Calculated properties

| Formula | Symmetry | System | Functional | Result |
|---|---|---|---|---|
| Zr10Ga6C | P-31m | - | BEEF-vdW | density of states within about 0.4 eV of the Fermi level 0.863 states/eV per atom |
| Pd2SbTe3 | P-3, no. 147 | neutral Pd on the Sb site, 36-atom cell | hybrid DFT (HSE06) | density of states within about 0.4 eV of the Fermi level 0.362 states/eV per atom |
| YB6 (yttrium hexaboride) | Pm-3m, no. 221 | Br-for-B substitution, 1 in 24 | SG4 | density of states within about 0.4 eV of the Fermi level 0.124 states/eV per atom |
| LaCu2Ga3 intermetallic | P6/mmm, no. 191 | neutral Cu vacancy, 36-atom cell | hybrid DFT (HSE06) | density of states within about 0.4 eV of the Fermi level 0.271 states/eV per atom |
| Fe3Co intermetallic | I4/mmm, no. 139 | neutral Co vacancy, 32-atom cell | DFT (r2SCAN) | density of states within about 0.4 eV of the Fermi level 0.536 states/eV per atom; spin polarisation near the Fermi level -51.71 %; net spin moment of the cell 76.85 μB; largest spin moment on one atom 2.940 μB |
| TaNb12Sb3 | Pmmm | Ti substituting for Nb (site 3 of 5), 4.17% Ti | hybrid DFT (HSE06) | density of states within about 0.4 eV of the Fermi level 0.584 states/eV per atom |
| ZrTiGe (zirconium titanium germanide) | P-62m, no. 189 | - | AM05 | density of states within about 0.4 eV of the Fermi level 0.805 states/eV per atom |
| PtCu3 intermetallic | Pm-3m, no. 221 | Ti-for-Pt substitution, 1 in 8 | hybrid DFT (HSE06) | density of states within about 0.4 eV of the Fermi level 0.275 states/eV per atom |
| ZrFeGa5 intermetallic | P4/mmm, no. 123 | - | DFT (r2SCAN) | density of states within about 0.4 eV of the Fermi level 0.372 states/eV per atom |
| ZrNi2Si2 | I4/mmm | In substituting for Si, 1 in 10 | DFT (r2SCAN) | density of states within about 0.4 eV of the Fermi level 0.598 states/eV per atom |
| V15Al | Pm-3m | neutral V vacancy (site 3 of 4), 32-atom cell | hybrid DFT (HSE06) | density of states within about 0.4 eV of the Fermi level 0.942 states/eV per atom |
| Si2C (disilicon carbide) | P2/m, no. 10 | - | LAK | density of states within about 0.4 eV of the Fermi level 0.099 states/eV per atom |
| Fe3Co4NiB4 (iron cobalt nickel boride) | Amm2, no. 38 | Pt-for-Fe substitution (next to 4 B, 6 Co, 4 Fe and 1 Ni), 1 in 9 | DFT (r2SCAN) | density of states within about 0.4 eV of the Fermi level 0.581 states/eV per atom; spin polarisation near the Fermi level -55.73 %; net spin moment of the cell 36.41 μB; largest spin moment on one atom 2.718 μB |
| VWRhPt intermetallic | Pmmm, no. 47 | Cu-for-Pt substitution, 1 in 8 | rVV10 | density of states within about 0.4 eV of the Fermi level 0.693 states/eV per atom |
| MgLa2CoC | P4/mmm | P substituting for C, 1 in 6 | DFT (LDA) | density of states within about 0.4 eV of the Fermi level 0.702 states/eV per atom |
| HfZr2Pd intermetallic | P4/mmm, no. 123 | - | DFT (r2SCAN) | density of states within about 0.4 eV of the Fermi level 0.904 states/eV per atom |
| VMoSi | P-62m | - | BEEF-vdW | density of states within about 0.4 eV of the Fermi level 0.637 states/eV per atom |
| Ta2GaC MAX phase | - | La-for-Ta substitution, 1 in 16 | hybrid DFT (HSE06) | density of states within about 0.4 eV of the Fermi level 0.294 states/eV per atom |
| TaMo15 intermetallic | Pm-3m, no. 221 | Pb-for-Mo substitution (site 2 of 4), 1 in 30 | r2SCAN+SOC | density of states within about 0.4 eV of the Fermi level 0.539 states/eV per atom |
| Ti3Zn2N (titanium zinc nitride) | P4_132, no. 213 | neutral H interstitial defect, 24-atom cell | DFT (r2SCAN) | density of states within about 0.4 eV of the Fermi level 0.815 states/eV per atom |
| ordered Mg0.5Zn0.5Ga3 | P4/mmm, no. 123 | neutral Mg vacancy, 32-atom cell | HSEsol | density of states within about 0.4 eV of the Fermi level 0.331 states/eV per atom |
| MgCoNi2C (magnesium cobalt nickel carbide) | P4/mmm, no. 123 | neutral Mg on the Co site, 30-atom cell | DFT-PBEsol | density of states within about 0.4 eV of the Fermi level 0.632 states/eV per atom |
| HfZrSe3Te | P-3m1, no. 164 | neutral Se vacancy (site 1 of 3), 36-atom cell | rVV10 | density of states within about 0.4 eV of the Fermi level 0.391 states/eV per atom |
| ordered Sc3.5Ga1.5N | Cmmm, no. 65 | neutral Sc vacancy (site 1 of 4), 24-atom cell | DFT (r2SCAN) | density of states within about 0.4 eV of the Fermi level 0.491 states/eV per atom |